First-principles data

Q: What does GW (G0W0@r²SCAN) give for a (10-10)-oriented film of CsBr (thickness ≈ 13 Å, Tl substituted for the outermost Cs)?
A: The calculated direct gap E<sub>g</sub>,dir is 6.356 eV.

Task: estimate the DFT-r2SCAN result for Al substituting for Ge (site 2 of 5) in Ge5Si (P21) (1 in 20).
Answer: substitution energy 0.4 eV

Task: estimate the DFT-HSE06 result for an ultrathin sheet of monoclinic WSnS<sub>4</sub> (Cm, monoclinic) (1L).
Answer: DOS within ~0.2 eV of E<sub>F</sub> 0.196 states/eV per atom

Q: What does DFT-PBEsol give for oxygen replacing carbon (O<sub>C</sub>) (next to 6 Zr) in trigonal Hf<sub>3</sub>Zr<sub>3</sub>C<sub>2</sub>N<sub>4</sub> (P3m1, trigonal) (substituted fraction x = 1/6)?
A: The DOS within ~0.4 eV of E<sub>F</sub> is 0.266 states/eV per atom.

Q: What does r²SCAN+D3(BJ)-ATM give for Mg substituting for Sn in NiAs-type SnCu (P63/mmc) (1 in 16)?
A: The substitution energy is -0.1 eV.

Task: estimate the MACE-MPA-0 (machine-learned potential) result for monoclinic Cd<sub>2</sub>OS (010) (Cm, monoclinic) (slab thickness = 7.7 Å).
Answer: surface energy γ 0.4 J/m^2

Q: What does MACE-MPA-0 (machine-learned potential) give for monoclinic Ba<sub>2</sub>ZnAsSb (P2<sub>1</sub>/m, monoclinic)?
A: The ΔE<sub>f</sub> is -0.9 eV per atom.

Q: What does DFT-r2SCAN give for trigonal Zr<sub>6</sub>RuTe<sub>2</sub> (P31m, trigonal)?
A: The DOS within ~0.4 eV of E<sub>F</sub> is 0.735 states/eV per atom.

Task: estimate the HSEsol result for orthorhombic VMo<sub>11</sub> (Immm, orthorhombic).
Answer: calculated bandgap 0.0 eV

Task: estimate the DFT-r2SCAN result for zirconium replacing yttrium (Zr<sub>Y</sub>) in orthorhombic YFeIn<sub>5</sub> (Pmmm, orthorhombic) (substituted fraction x = 1/4).
Answer: DOS within ~0.4 eV of E<sub>F</sub> 0.385 states/eV per atom, net spin magnetization integrated over the cell 0.001 μ_B and largest atomic spin magnetic moment 2.580 μ_B

Q: What does DFT-HSE06 give for a neutral Cu interstitial in CsKMg2Sb2 (P4mm) (24-atom cell)?
A: The calculated max. energy gap near E<sub>F</sub> is 0.905 eV, the calculated energy separation between the highest filled and lowest empty states is 0.183 eV, the net spin magnetization integrated over the cell is 1 μ_B and the largest atomic spin magnetic moment is 0.120 μ_B.

Q: What does BLYP give for β-FeB (001) (slab thickness = 7.9 Å)?
A: The total magnetic moment per atom is 0.8 μB per atom.